{"formula": "Mg2Ti3N5", "sg": "R-3m", "xc": "r2SCAN", "shear modulus [GPa]": 179, "Young's modulus [GPa]": 427}
{"formula": "2H-NbSe2", "sg": "P63/mmc", "case": "no spin", "xc": "r²SCAN+D4", "computed band-gap energy [eV]": 0.00, "expt.": "NbSe2 (P63/mmc): band gap 0 eV (a metal, no gap)"}
{"formula": "In3 O2", "sg": "R-3m", "xc": "r2SCAN", "computed band-gap energy [eV]": 0.00}
{"formula": "TaNbC2", "sg": "P63/mmc", "case": "(10-10) surface", "xc": "r2SCAN", "surface energy per unit area [J m⁻²]": 2.21}
{"formula": "Al2 La3 Li1 O15 Sr2 Ta2", "sg": "R-3c", "xc": "r2SCAN", "magnetic moment [μB per atom]": 0.00}
{"formula": "Li1 Ni4 O8", "sg": "C2/m", "case": "gap: own, wavelength: 365, period: 100, width: 30, height: 150", "xc": "r²SCAN+U, with independent particles", "real part of the film's complex refractive index at 365 nm": 2.71, "k_film(365 nm)": 2.48}
{"formula": "Be2 In2 O7 Si2", "sg": "Pc", "xc": "r2SCAN", "crystal density [g/cc]": 3.58, "energy above the convex hull of competing phases [meV atom⁻¹]": 110, "cohesion energy [eV/atom]": 5.63}
{"formula": "Cl5 K1 Mo1 O1(2 0 1) slab", "sg": "C2/m", "xc": "r²SCAN+rVV10", "surface energy per unit area [J m⁻²]": 0.12}
{"formula": "Al1 Sb1 Te1", "sg": "Pnma", "case": "temperature: 600, bands: hse06, carriers: electrons, doping: 19", "xc": "strained cells' levels (r²SCAN, without spin-orbit coupling)", "electron deformation potential [eV]": 3.5}
{"formula": "As1 In6 P5", "sg": "P31m", "xc": "HSE06", "computed smallest direct gap [eV]": 1.30}
{"formula": "Mo2 O7 Si2", "sg": "C2/m", "xc": "a learned potential, at 300 K with vibrations, on a structure that the potential relaxed and DFT didn't", "finite-temperature volume V at 300 K (MLIP, vibrations included) [Å³/atom]": 11.59}
{"formula": "Ca6CSb2O", "sg": "Fm-3m", "case": "(111) surface", "xc": "r2SCAN", "surface energy per unit area [J m⁻²]": 0.87}
{"formula": "SbAsTe3", "sg": "C2/m", "xc": "G0W0 with spin-orbit coupling", "computed band-gap energy [eV]": 0.32}
{"formula": "rhombohedral lanthanum ferrite(10-14) slab", "xc": "r2SCAN", "surface energy per unit area [J m⁻²]": 1.08}
{"formula": "Co1 Ga1 Ir2", "sg": "Fm-3m", "xc": "r2SCAN", "crystal density [g/cc]": 15.98, "energy above the convex hull of competing phases [meV atom⁻¹]": 33, "cohesion energy [eV/atom]": 5.64, "DOS at E_F [per eV per atom]": 1.02}
{"formula": "Bi1 In1 Pb4(1 0 0) slab", "sg": "Amm2", "xc": "r2SCAN", "surface energy per unit area [J m⁻²]": 0.25}
{"formula": "Ga2 Ge2 Ir2 Ru1 Zn1(1 0 3) slab", "sg": "Pnna", "xc": "r2SCAN", "surface energy per unit area [J m⁻²]": 1.47}
{"formula": "Nb1 O3 V2", "sg": "P4/mmm", "xc": "r2SCAN", "maximum on-site magnetic moment [Bohr magnetons]": 1.11, "μ_0M_s [T]": 0.00, "magnitude of the spin polarization at the Fermi level [%]": 0.00, "energy change from FM to the most stable non-FM ordering [meV per magnetic atom]": -44}
{"formula": "Hg3Cd5As4Br4", "sg": "Pmm2", "xc": "r²SCAN+rVV10", "crystal density [g/cc]": 6.15, "energy above the convex hull of competing phases [meV atom⁻¹]": 29, "cohesion energy [eV/atom]": 2.12}
{"formula": "(NO)(SO3F)", "sg": "P1", "xc": "rev-vdW-DF2", "atomic volume [Å³/atom]": 13.8}
{"formula": "C1 Ta2 Zn1", "sg": "P6_3/mmc", "xc": "r2SCAN", "magnetic moment [μB per atom]": 0.00}
{"formula": "Ge1 Ni5 O8", "sg": "C2/m", "xc": "r²SCAN+U", "maximum on-site magnetic moment [Bohr magnetons]": 1.68, "μ_0M_s [T]": 0.00, "energy change from FM to the most stable non-FM ordering [meV per magnetic atom]": -35.3}
{"formula": "Bi2GaAsTe6", "sg": "P3m1", "xc": "r²SCAN+rVV10", "bulk modulus B [GPa]": 30}
{"formula": "Dy9 F11 S8", "sg": "P6_3/mmc", "xc": "HSE06", "remark": "4f levels left out", "computed band-gap energy [eV]": 3.31}
{"formula": "BaSn2WO6", "sg": "R-3", "xc": "r2SCAN", "magnetic moment [μB per atom]": 0.00}
{"formula": "FePd", "sg": "P4/nmm", "xc": "r2SCAN", "shear modulus [GPa]": 50, "Young's modulus [GPa]": 137}
{"formula": "Cu3In3Se2S4", "sg": "P-4m2", "case": "temperature: 300", "xc": "Boltzmann equation in r²SCAN", "average lattice thermal conductivity at 300 K from the Boltzmann transport equation with r2SCAN [W/(m·K)]": 7.01, "lattice thermal conductivity along the least conductive direction at 300 K (BTE, r2SCAN) [W/(m·K)]": 5.59, "highest-to-lowest directional ratio of lattice thermal conductivity κ_l at 300 K obtained by solving the BTE with r2SCAN force constants": 1.38, "mode-averaged phonon linewidth normalized by frequency at 300 K with the r2SCAN meta-GGA [%]": 2.6, "fraction of the phonon thermal conductivity carried by interband tunneling at 300 K (r2SCAN BTE) [%]": 2.00}
{"formula": "Ba4 La1 O5", "sg": "I4", "xc": "linear response in r²SCAN", "λ": 0.33}
{"formula": "germanium monoxide (GeO)", "sg": "P2_12_12_1", "xc": "Boltzmann equation in r²SCAN", "fraction of the phonon thermal conductivity carried by interband tunneling at 300 K (r2SCAN BTE) [%]": 9.02, "highest-to-lowest directional ratio of lattice thermal conductivity κ_l at 300 K obtained by solving the BTE with r2SCAN force constants": 1.06, "lattice thermal conductivity along the least conductive direction at 300 K (BTE, r2SCAN) [W/(m·K)]": 2.58, "average phonon linewidth-to-frequency ratio at 300 K from the Boltzmann transport equation with r2SCAN [%]": 2.81, "r2SCAN direction-averaged lattice thermal conductivity κ_L at 300 K [W/(m·K)]": 2.64}
{"formula": "germanium disulfide (GeS2)", "sg": "P4_2/nmc", "xc": "r²SCAN+D4", "bulk modulus B [GPa]": 33, "expt.": "GeS2 (amorphous): bulk modulus 13.5 GPa"}
{"formula": "Al1 N1 O1 Zn1", "sg": "Pmm2", "xc": "evGW0 from r²SCAN", "smallest direct gap from eigenvalue self-consistent GW0 [eV]": 3.39}
{"formula": "Cd1 Li2 Si1", "sg": "F-43m", "xc": "r²SCAN+rVV10", "atomic volume [Å³/atom]": 15.8}